Computed values

Crystal; Space group; Case; Functional; Remark; Result
4H-SiC; -; tungsten-on-silicon substitution (WSi), polytype 4H, cubic (k) Si site, charge state +2, N_def = 1E20 cm^-3, carrier scattering of phonons omitted; PBEsol (partly with r2SCAN force constants) + T-matrix and Boltzmann transport; "the same calculation in r2SCAN missed its lab check on dopants that give free carriers; from a small supercell, whose images affect the defect strongly"; "average phonon-defect relaxation rate 1/τ at 2 THz, mass mismatch only 4.2 ns⁻¹; average phonon-defect relaxation rate 1/τ at 3 THz, mass mismatch only 56 ns⁻¹; average phonon-defect relaxation rate 1/τ at 4 THz, mass mismatch only 710 ns⁻¹; average phonon-defect relaxation rate 1/τ at 6 THz, mass mismatch only 110 ns⁻¹; average phonon-defect relaxation rate 1/τ at 8 THz, mass mismatch only 59 ns⁻¹; average phonon-defect relaxation rate 1/τ at 12 THz, mass mismatch only 68 ns⁻¹"
ZnInGaO₄; R3m; sulfur-on-oxygen substitution (SO), 1×10²⁰ cm⁻³ neutral defects on Ga1Zn3-coordinated oxygen sites of the ordered structure; r2SCAN + T-matrix and Boltzmann transport; "this method missed its lab check; the real, disordered material conducts heat much less well"; "average phonon-defect relaxation rate 1/τ at 0.5 THz, mass mismatch only 0.00031 ns⁻¹; average phonon-defect relaxation rate 1/τ at 1 THz, mass mismatch only 0.0050 ns⁻¹; average phonon-defect relaxation rate 1/τ at 1.5 THz, mass mismatch only 0.026 ns⁻¹; average phonon-defect relaxation rate 1/τ at 2 THz, mass mismatch only 0.095 ns⁻¹; average phonon-defect relaxation rate 1/τ at 3 THz, mass mismatch only 0.75 ns⁻¹; average phonon-defect relaxation rate 1/τ at 4 THz, mass mismatch only 1.3 ns⁻¹"
α-Al2O3; R-3c; Ce on Al's site, charge +1, no free-carrier scattering, 1e20 defects/cm³; r2SCAN + T-matrix and Boltzmann transport; this method missed its lab check on dopants that give free carriers; "average phonon-defect relaxation rate 1/τ at 2 THz, mass mismatch only 1.8 ns⁻¹; average phonon-defect relaxation rate 1/τ at 3 THz, mass mismatch only 19 ns⁻¹; average phonon-defect relaxation rate 1/τ at 4 THz, mass mismatch only 230 ns⁻¹; average phonon-defect relaxation rate 1/τ at 6 THz, mass mismatch only 120 ns⁻¹; average phonon-defect relaxation rate 1/τ at 8 THz, mass mismatch only 75 ns⁻¹; average phonon-defect relaxation rate 1/τ at 12 THz, mass mismatch only 43 ns⁻¹"
cubic diamond (C); -; substitutional iron dopant (FeC), neutral, defect concentration 1 × 10²⁰ cm⁻³; PBEsol (partly with r2SCAN force constants) + T-matrix and Boltzmann transport; "the same calculation in r2SCAN missed its lab check; from a small supercell, whose images affect the defect strongly"; "average phonon-defect relaxation rate 1/τ at 4 THz, mass mismatch only 0.76 ns⁻¹; average phonon-defect relaxation rate 1/τ at 6 THz, mass mismatch only 5.8 ns⁻¹; average phonon-defect relaxation rate 1/τ at 8 THz, mass mismatch only 38 ns⁻¹; average phonon-defect relaxation rate 1/τ at 12 THz, mass mismatch only 330 ns⁻¹; average phonon-defect relaxation rate 1/τ at 16 THz, mass mismatch only 83 ns⁻¹; average phonon-defect relaxation rate 1/τ at 24 THz, mass mismatch only 76 ns⁻¹"